{"compound": "RbIrCdIn₂", "space_group": "P4/mmm", "method": "DFT-r2SCAN", "permittivity at 633 nm (ε1)": 15, "permittivity at 633 nm (ε2)": 11}
{"compound": "ScCoSn", "space_group": "Pnma", "method": "DFT-r2SCAN", "volume [Å³/atom]": 18.5}
{"compound": "Sr₄Ca₃Zn₂", "space_group": "C2/m", "method": "DFT-r2SCAN", "magnetisation [T]": 0.018, "spin polarisation at Fermi level [%]": -18}
{"compound": "YRhGa₄", "space_group": "Pmma", "method": "DFT-r2SCAN", "resistivity times mean free path along worst axis [×10⁻¹⁶ Ω m²]": 35.0}
{"compound": "Zr₆RhGe₂", "space_group": "P6̄2m", "method": "DFT-r2SCAN", "electrons per atom (filled shells, Zr 4d)": 3.0, "band centre from the Fermi level (filled shells, Zr 4d) [eV]": -1.63, "electrons per atom (filled shells, Rh 4d)": 8.2, "band centre from the Fermi level (filled shells, Rh 4d) [eV]": -3.32, "electrons per atom (filled shells, Ge 4s)": 1.4, "band centre from the Fermi level (filled shells, Ge 4s) [eV]": -8.70}
{"compound": "Pd₃PtGa₄", "space_group": "R3", "method": "DFT-r2SCAN", "shear modulus [GPa]": 60.4, "Young's modulus [GPa]": 161, "Poisson ratio": 0.33, "density [g/cm³]": 11.1, "hydrostatic bulk modulus [GPa]": 157, "universal anisotropy index": 0.01}
{"compound": "C₂₂H₄₀N₆NiO₂", "space_group": "P1̄", "method": "r2SCAN+rVV10", "hole mass (at 4° from [1−10]) [m_e]": 26}
{"compound": "TaSeS", "space_group": "R3m", "method": "r2SCAN+rVV10", "mean Bader basin volume (Ta) [Å³]": 13.3, "mean Bader basin volume (Se) [Å³]": 25.8, "mean Bader basin volume (S) [Å³]": 23.7}